Simulation summary

LAK predicts that molybdenum nitride (Mo2N) [P63/mmc] has a density of states within about 0.2 eV of the Fermi level of 0.726 states/eV per atom.
PET-OMat-S (machine-learned potential) predicts that the Mn-Fe-Ni compound Mn2Fe2Ni [Fmm2] has a formation energy of 0.04 eV per atom.
PET-MAD-S 1.6 (machine-learned potential) gives cesium indium niobium bromide (Cs4InNbBr12) [R-3m] (uniaxial [11-20] strain of -0.8%) an energy relative to the unstrained cell of 0.097 meV/atom and a uniaxial stress, positive in tension of -0.108 GPa.
PBE gives Mg4CuO5 [I4/m] (remark: doubtful) a spin polarisation near the Fermi level of -92.92 %.
PBE gives scandium indium gallium nitride (Sc2InGaN4) [P3m1] (ordering with P3m1 symmetry, 10% of pairs unlike) a density of 4.811 g/cm³, a mean distance to the nearest neighbour of 2.071 Å, a lattice constant a of 3.471 Å and a lattice constant c of 21.87 Å.
PBE predicts that Y2Al5In [I4/mmm] has a density of states within about 0.2 eV of the Fermi level of 0.370 states/eV per atom, a shear modulus (Hill average) of 55.74 GPa, a Young's modulus (Hill average) of 132.4 GPa, an elastic constant C11 of 148.0 GPa, an elastic constant C12 of 31.17 GPa and an elastic constant C13 of 32.99 GPa.
PBEsol predicts that Co2PdNi2 [R-3m] (-1% biaxial strain in the (0001) plane) has a density of states within about 0.2 eV of the Fermi level of 1.200 states/eV per atom, a spin polarisation near the Fermi level of -71.94 %, a largest spin moment on one atom of 1.747 μB, an energy relative to the unstrained cell of 3.384 meV/atom and a mean in-plane stress, positive in tension of -4.929 GPa.
PBE predicts that zinc titanium hydride (ZnTiH6) [Imma] has a volume of 9.2 Å³ per atom.
PBE gives the Au-Sn compound AuSn2 [I4/mmm] (-2.4% equibiaxial strain in (001)) (remark: doubtful: the k-mesh, or the interpolation on it, may be too coarse) a density of states within about 0.2 eV of the Fermi level of 0.359 states/eV per atom and a mean Fermi velocity of 9.318 10⁵ m/s.
PET-OMat-S (machine-learned potential) predicts that hafnium zirconium selenide (HfZr3Se8) [C2/m] (applied [100]–[010] shear of +5.4%) has an energy relative to the unstrained cell of 12.59 meV/atom and a shear stress of 2.865 GPa.
HSEsol predicts that scandium lead tantalum oxide (ScPb2TaO6) [Pmm2] (uniaxial [001] strain of -2%) has a computed smallest direct gap of 3.755 eV.
PBE gives tin lead germanide (SnPbGe2) [R3m] a computed band gap of 0.00 eV.